Simulation summary

Crystal & System & Method & Remark & Result \\
\hline
aqueous-phase scission of the Si-C linkage by F⁻ in the SiF$_3$-CH$_3$ cluster representing a low-κ organosilicate dielectric & no additional explicit waters, 1 M etchant, associative pathway & r2SCAN-D4/SMD//B3LYP-D4 & this method missed its lab check; the change with temperature is unreliable; rough, as its top isn't a saddle; B3LYP-D4 and ωB97M-V disagree, so the saddle may be misplaced; with so few waters the barrier may be far off & log10 k (Eyring, per bond, k in s⁻¹, 80 °C, 1 M etchant) -22.4 \\
rock salt ZnO with Se on 2.08% of the anion sites & Zn$_{48}$O$_{47}$Se periodic cell, no epitaxial constraint, relaxed lattice & DFT (PBEsol) & the same calculation in r2SCAN+rVV10 missed its lab check & ΔE relative to wurtzite 249.7 meV per formula unit \\
(101)-oriented α-cristobalite SiO$_2$ with a single-silanol surface concentration of 4.9 × 10¹⁴ cm⁻² & O atom (in C7H9MgO3; bonded to 2 O) of the adsorbed product of the step O-Mg(EtCp)* + O3 → O-Mg(EtCpO3)* (earlier: Mg(EtCp)2 binds at O-H and loses EtCp as EtCpH), adsorbate coverage of 0.61 per nm² & HSE06 ΔSCF on r2SCAN+rVV10 geometries & not checked against measurements; the product may have lower forms; less sure, as electrons probably drifted into a level that the hole pulls down & O 1s CLS vs. O bonded to 2 O in gas-phase O$_3$ -8.35 eV \\
cubic SrTiO$_3$ (Pm-3m) with H at 1.23% of the O positions and a dopant density of 6.2 × 10²⁰ /cm³ & periodically doped with neutral impurities, r2SCAN cell parameters from before doping, excluding SOC & LAK on r2SCAN geometries & not checked against measurements & Fermi level position above the conduction band edge of the undoped host in the rigid-band approximation (RBA) at the same electron count 0.108 eV; density of states at the Fermi energy for a rigid-band model of the pristine host with equal electron density 9.5e+21 per eV per cm³ \\